{"formula": "boron-doped wurtzite AlN (8.33% of cation sites)", "case": "stress-free, Al44B4N48 SQS supercell, one configuration", "xc": "r2SCAN", "remark": "the same calculation in r2SCAN+rVV10 missed its lab check", "piezoelectric coupling coefficient k_t^2 [%]": 5.0}
{"formula": "wurtzite Al0.75Sc0.25N with Hf on 6.25% of the cation sites and compensating vacancies on 2.08% of the cation sites", "case": "stress-free, one quasi-random Al32Sc12Hf3N48 cell", "xc": "r2SCAN+rVV10", "remark": "this method missed its lab check", "piezoelectric coupling coefficient k_t^2 [%]": 20.3}
{"formula": "wurtzite AlN alloyed with Ca and Ta at 33.3% and 16.7% of the cation sites, respectively", "case": "stress-free, Al24Ca16Ta8N48 SQS supercell, one configuration", "xc": "r2SCAN", "remark": "the same calculation in r2SCAN+rVV10 missed its lab check; functionals disagree widely", "piezoelectric coupling coefficient k_t^2 [%]": 19.8}
{"formula": "wurtzite Zn0.67Mg0.33O with Li on 4.17% of the cation sites and compensating vacancies on 2.08% of the O sites", "case": "stress-free, Zn30Mg16Li2O47 SQS supercell, one configuration", "xc": "r2SCAN", "remark": "not checked against measurements", "piezoelectric coupling coefficient k_t^2 [%]": 13.6}
{"formula": "lutetium-doped wurtzite AlN (33.3% of cation sites)", "case": "stress-free, Al32Lu16N48 SQS supercell, one configuration", "xc": "r2SCAN+rVV10", "remark": "this method missed its lab check", "piezoelectric coupling coefficient k_t^2 [%]": 16.0}
{"formula": "wurtzite Al0.67Sc0.33N with Be on 12.5% of the cation sites and compensating vacancies on 4.17% of the N sites", "case": "stress-free, Al26Sc16Be6N46 SQS supercell, one configuration", "xc": "r2SCAN", "remark": "the same calculation in r2SCAN+rVV10 missed its lab check", "piezoelectric coupling coefficient k_t^2 [%]": 23.8}
{"formula": "indium-doped wurtzite GaN (16.7% of cation sites)", "case": "(0001) film, equibiaxial strain +2%, one SQS realization, cell contents Ga40In8N48", "xc": "r2SCAN+rVV10", "remark": "not checked against measurements", "piezoelectric coupling coefficient k_t^2 [%]": 3.9}
{"formula": "wurtzite GaN alloyed with Be and Si at 12.5% and 12.5% of the cation sites, respectively", "case": "stress-free, Ga36Be6Si6N48 SQS supercell, one configuration", "xc": "r2SCAN+rVV10", "remark": "not checked against measurements", "piezoelectric coupling coefficient k_t^2 [%]": 0.7}
{"formula": "wurtzite Al0.67Sc0.33N with Be on 18.8% of the cation sites and compensating vacancies on 6.25% of the N sites", "case": "stress-free, Al23Sc16Be9N45 SQS supercell, one configuration", "xc": "PBEsol", "remark": "the same calculation in r2SCAN+rVV10 missed its lab check", "piezoelectric coupling coefficient k_t^2 [%]": 27.3}
{"formula": "wurtzite AlN with Be on 16.7% of the cation sites and Ti on 16.7% of the cation sites", "case": "stress-free, one quasi-random Al32Be8Ti8N48 cell", "xc": "LDA", "remark": "the same calculation in r2SCAN+rVV10 missed its lab check", "piezoelectric coupling coefficient k_t^2 [%]": 18.3}
{"formula": "gadolinium-doped wurtzite Ga0.75Sc0.25N (2.08% of cation sites)", "case": "stress-free, Ga35Sc12GdN48 SQS supercell, one configuration", "xc": "r2SCAN+rVV10", "remark": "not checked against measurements", "piezoelectric coupling coefficient k_t^2 [%]": 7.8}
{"formula": "ZnO (wurtzite), La content 4.17% of cation sites, compensating cation vacancies 2.08% of cation sites", "case": "stress-free, Zn45La2O48 SQS supercell, one configuration", "xc": "HSE06", "remark": "not checked against measurements", "piezoelectric coupling coefficient k_t^2 [%]": 7.2}
{"formula": "wurtzite ZnO with Be on 8.33% of the cation sites", "case": "(0001) film at +2% biaxial strain, one quasi-random Zn44Be4O48 cell", "xc": "r2SCAN+rVV10", "remark": "not checked against measurements", "piezoelectric coupling coefficient k_t^2 [%]": 13.0}
{"formula": "Zn,O-codoped wurtzite Al0.75Sc0.25N with 8.33% of the cation sites occupied by Zn and 8.33% of the anion sites by O", "case": "stress-free, Al32Sc12Zn4N44O4 SQS supercell, one configuration", "xc": "PBEsol", "remark": "the same calculation in r2SCAN+rVV10 missed its lab check", "piezoelectric coupling coefficient k_t^2 [%]": 19.2}
{"formula": "wurtzite AlN alloyed with Mg and Si at 16.7% and 16.7% of the cation sites, respectively", "case": "(0001) film, equibiaxial strain -2%, one SQS realization, cell contents Al32Mg8Si8N48", "xc": "PBEsol", "remark": "the same calculation in r2SCAN+rVV10 missed its lab check", "piezoelectric coupling coefficient k_t^2 [%]": 3.9}
{"formula": "wurtzite Al0.83Sc0.17N with In on 4.17% of the cation sites", "case": "stress-free, one quasi-random Al38Sc8In2N48 cell", "xc": "LDA", "remark": "the same calculation in r2SCAN+rVV10 missed its lab check", "piezoelectric coupling coefficient k_t^2 [%]": 12.7}